{"compound": "Re3Si5Y2", "space_group": "P4/mnc", "method": "r2SCAN meta-GGA", "plasma frequency ωp [eV]": 1.96, "Fermi velocity vF (rms) [×10⁵ m/s]": 2.69, "ρ0 × λ [×10⁻¹⁶ Ω m²]": 37.2, "lowest Drude plasma frequency [eV]": 1.18, "ħω_p (max) [eV]": 2.97, "product of bulk resistivity and mean free path (ρ0λ) along the optimal axis [×10⁻¹⁶ Ω m²]": 17.6}
{"compound": "La8Pt5Rh", "space_group": "I-4", "method": "r2SCAN meta-GGA", "plasma frequency ωp [eV]": 1.98, "Fermi velocity vF (rms) [×10⁵ m/s]": 1.90, "ρ0 × λ [×10⁻¹⁶ Ω m²]": 27.1, "lowest Drude plasma frequency [eV]": 1.94, "ħω_p (max) [eV]": 2.00, "product of bulk resistivity and mean free path (ρ0λ) along the optimal axis [×10⁻¹⁶ Ω m²]": 26.7}
{"compound": "HfIr2Pd", "space_group": "P4/mmm", "method": "r2SCAN meta-GGA", "plasma frequency ωp [eV]": 5.48, "Fermi velocity vF (rms) [×10⁵ m/s]": 5.64, "ρ0 × λ [×10⁻¹⁶ Ω m²]": 9.74, "lowest Drude plasma frequency [eV]": 4.81, "ħω_p (max) [eV]": 5.79, "product of bulk resistivity and mean free path (ρ0λ) along the optimal axis [×10⁻¹⁶ Ω m²]": 8.88}
{"compound": "Ir5Ti4Zn", "space_group": "P4/mmm", "method": "r2SCAN meta-GGA", "plasma frequency ωp [eV]": 3.84, "Fermi velocity vF (rms) [×10⁵ m/s]": 3.49, "ρ0 × λ [×10⁻¹⁶ Ω m²]": 14.5, "lowest Drude plasma frequency [eV]": 2.21, "ħω_p (max) [eV]": 4.43, "product of bulk resistivity and mean free path (ρ0λ) along the optimal axis [×10⁻¹⁶ Ω m²]": 11.0}